zinc-blende ZnSe [F-43m], vacancy of Se next to a vacancy of Se, charge +2, atom: Se with 4 Zn at 2.38 to 2.53 Å, 4.0 Å from the defect; r2SCAN ΔSCF (remark: such values missed their lab check, which had only other elements); Se 3d BE shift vs. pristine crystal: 0.91 eV; initial-state component of the selenium 3d XPS chemical shift, referenced to the defect-free host: 0.92 eV; core-hole screening component of the selenium 3d XPS chemical shift vs. the defect-free crystal: -0.01 eV
monoclinic ZrO2, molybdenum dopant on a zirconium site (MoZr), charge +1, spin 1/2, about C1 symmetry, nucleus: Mo with 7 O at 1.88 to 2.31 Å, part of the defect and with the most spin; r2SCAN on HSE06 geometries (remark: transition-metal guests' couplings missed their lab check; the orbital term is left out, and may be large); isotropic ⁹⁵Mo hyperfine coupling a: 79.9 MHz; molybdenum-95 axial hyperfine coupling b (A∥ = a + 2b): -32.2 MHz
OH adsorbed on β-Si3N4(0001) with 6.0 Cl and 6.0 NH per nm², coverage 0.67 per nm², intact; r2SCAN+rVV10 (remark: not checked against measurements; at best metastable, as a reacted form is lower in r2SCAN+rVV10); adsorption energy, defined as E(adsorbate/surface) − E(surface) − E(free adsorbate): -0.38 eV
polar o-phase Hf0.5Zr0.5O2 (Pca21, No. 29) with S at an anion-site fraction of 6.25%, stress-free, one quasi-random Hf16Zr16O60S4 cell, uniform polarization reversal with the polar and spacer layers swapping roles; PBEsol (remark: the same calculation in r2SCAN+rVV10 missed its lab check; real films switch at far lower fields); homogeneous-switching coercive field from the path's steepest slope, forward: 20.5 MV/cm; homogeneous-switching coercive field from the path's steepest slope, backward: 8.1 MV/cm
HfSiO4 [I4_1/amd], yttrium–fluorine defect pair (YHf–FO), in its lowest form at each charge; HSE06 (remark: the supercell may bias an open shell's anisotropy; not checked against measurements); change in defect formation energy at -1.5% volumetric strain under hydrostatic deformation, charge state +1, Fermi level at the VBM: 215 meV; change in defect formation energy at +1.5% volumetric strain under hydrostatic deformation, charge state +1, Fermi level at the VBM: -213 meV; strain-induced shift in formation energy under +2% in-plane biaxial strain on (001), q = +1, EF = E_VBM: -370 meV; ΔE_form (-1% strain, uniaxial stress ∥ [100], q = +1, EF at VBM, most stable orientation): 57 meV; ΔE_form (+1% strain, uniaxial stress ∥ [100], q = +1, EF at VBM, most stable orientation): -132 meV
MgZnO2, Pmc2₁ phase, with 6.25% of Zn replaced by Ce (1.3 × 10^21 cm^-3), ordered alloy, periodic array of neutral dopants, at the undoped r2SCAN lattice, no spin-orbit coupling; HSE06 on r2SCAN geometries (remark: not checked against measurements); calculated mean energy of the majority-spin Ce f level in the gap (above the valence band edge): 2.45 eV; calculated bottom of the majority-spin Ce f level in the gap (above the valence band edge): 2.45 eV; calculated top of the majority-spin Ce f level in the gap (above the valence band edge): 2.45 eV; filling of the majority-spin Ce f level in the gap: 100 %; share on Ce of the majority-spin Ce f level in the gap: 99 %
hydroxylated (101) face of α-cristobalite SiO2 with 4.9 OH nm⁻² present as single silanols, band of the antisymmetric C-H stretch of CH3 bonded to C (2 modes per cell) at the reacting site after the step O-H* + Hf(MeCp)2Me(OMe) → O-Hf(MeCp)Me(OMe)* + MeCpH, 1.6 nm² cell; r2SCAN+rVV10 (remark: the product may have lower forms); average length of the stretching bonds: 1.093 Å; Cartesian interatomic force constant along the bond: 29.8 eV/Å²
cubic diamond (C), silicon–boron defect pair (SiC–BC), charge 0, spin 1/2, about C3v symmetry, nucleus: C with 4 C at 1.53 to 1.54 Å, 3.71 Å from the atom with the most spin, mean of 3 alike; HSE06; smallest-magnitude principal value of the ¹³C hyperfine tensor: 6.30 MHz; intermediate-magnitude principal value of the ¹³C hyperfine tensor: 6.42 MHz; largest-magnitude principal component of the carbon-13 HFC tensor: 12.0 MHz; core polarisation term of the ¹³C isotropic HFCC: -1.53 MHz
amorphous InGaZnO4 with 6.9 OH per nm², band of the bend of OH bonded to Al and Zn (mixed with the bend of OH bonded to two Zn; the higher in wavenumber of 2 such; one mode per cell) at the reacting site after the step O-AlCl2* + H2O → O-AlCl(OH)* + HCl (earlier: AlCl3 monomer binds at O-H and loses Cl as HCl), 1.2 nm² cell; PBEsol (remark: not checked against measurements; one small patch, and a learned potential made the glass; the product may have lower forms); integrated IR absorption intensity per cell, polarised along the surface normal: 23 km/mol
cubic GaAs, chlorine dopant on an arsenic site (ClAs), neutral, Cl relaxed off the site; PBEsol (partly with r2SCAN force constants) + T-matrix (remark: not checked against measurements; rough, as an atom is too loosely held to be harmonic); lowest frequency of resonant phonon scattering, identified from phase shifts, sharp or broad: 1.1 THz
β-SiC, vacancy–boron defect pair (VC–BSi), 3C polytype, charge +1, C3v symmetry, local vibrational mode: the only one, mostly of atoms other than the defect's B, 2-fold degenerate, in a phonon gap; r²SCAN (remark: its lab check passed, but had no case like this); vibrational frequency in the harmonic approximation: 696 cm-1; ω_harm (defect B: ¹¹B → ¹⁰B): 698 cm-1
bare Mo(110), surface Mo atom (bonded to 10 Mo, and to N of the adsorbate; 0.1 Å above the adsorbate-free surface's top heavy atom) beside intact adsorbed MeNH2, coverage 0.89 per nm²; r2SCAN+rVV10; min. Mo-Mo bond distance: 2.73 Å; max. Mo-Mo bond distance: 3.17 Å; bond length between surface Mo and adsorbate N: 2.29 Å